DFT results

Task: estimate the r2SCAN+rVV10 result for Ga₂TeSe₂ in Cc, monoclinic.
Answer: net magnetic moment μ 0.00 μ_B/atom

Task: estimate the r2SCAN result for Sr₄Zn₃Ge in Pmm2, orthorhombic.
Answer: net magnetic moment μ 0.00 μ_B/atom

Task: estimate the r2SCAN result for Ta₂MoB₂ in P4/mbm, tetragonal.
Answer: net magnetic moment μ 0.00 μ_B/atom

Q: What does r2SCAN give for FeAl₆ in Cmcm, orthorhombic?
A: The net magnetic moment μ is 0.00 μ_B/atom.

Task: estimate the HSE06 result for Sr₂GaSbO₆ in R3̄, rhombohedral.
Answer: net magnetic moment μ 0.00 μ_B/atom

Task: estimate the HSE06+D3 result for InGaN₂ in I4̄2d, tetragonal.
Answer: net magnetic moment μ 0.00 μ_B/atom

Q: What does r2SCAN give for SrLaMgSbO₆ in Pc, monoclinic?
A: The net magnetic moment μ is 0.00 μ_B/atom.

Task: estimate the vdW-DF-cx result for Ta₅SeS in I4mm, tetragonal.
Answer: net magnetic moment μ 0.00 μ_B/atom

Q: What does HSE06 give for CuIn3P2S2 in P-4m2?
A: The net magnetic moment μ is 0.00 μ_B/atom.

Task: estimate the r2SCANh result for HgZn₂Se₃ in Fdd2, orthorhombic.
Answer: net magnetic moment μ 0.00 μ_B/atom

Q: What does r2SCAN give for Mg₅Au₄Bi in P4/mmm, tetragonal?
A: The net magnetic moment μ is 0.00 μ_B/atom.

Q: What does r2SCANh give for NaMg₃(HAsO₄)₂(AsO₄) in C2/c, monoclinic?
A: The net magnetic moment μ is 0.00 μ_B/atom.

Q: What does r2SCAN+rVV10 give for CaZnTeSe in P3m1, trigonal?
A: The net magnetic moment μ is 0.00 μ_B/atom.

Q: What does r2SCAN+rVV10 give for Hg₂Cd₂ZnTe₅ in C2, monoclinic?
A: The net magnetic moment μ is 0.00 μ_B/atom.

Q: What does r2SCAN+rVV10 give for SrAs₂S₄ in P1, triclinic?
A: The net magnetic moment μ is 0.00 μ_B/atom.

Task: estimate the r2SCAN result for Pr2Ni3Si5 in Ibam (remark: 4f moments left out).
Answer: net magnetic moment μ 0.00 μ_B/atom

Task: estimate the r2SCAN+U result for tetragonal SrCuO₂.
Answer: net magnetic moment μ 0.00 μ_B/atom

Q: What does PBEsol give for Li₂Sr₂Ge₃ in Cmcm, orthorhombic?
A: The net magnetic moment μ is 0.00 μ_B/atom.

Q: What does HSE06 give for Zn3InAlO6 in R3m?
A: The net magnetic moment μ is 0.00 μ_B/atom.

Task: estimate the PBEsol result for gallium orthophosphate in I4̄, tetragonal.
Answer: net magnetic moment μ 0.00 μ_B/atom

Q: What does vdW-DF-cx give for Y₄N₃ in R3̄m, rhombohedral?
A: The net magnetic moment μ is 0.00 μ_B/atom.

Q: What does r2SCAN+rVV10 give for PbGe₃ in P4̄m2, tetragonal?
A: The net magnetic moment μ is 0.00 μ_B/atom.

Task: estimate the PBEsol result for Zr₂SnN in P6₃/mmc, hexagonal.
Answer: net magnetic moment μ 0.00 μ_B/atom

Task: estimate the r2SCAN+rVV10 result for Ag2CdSnTe2Se2 in Fmm2.
Answer: net magnetic moment μ 0.00 μ_B/atom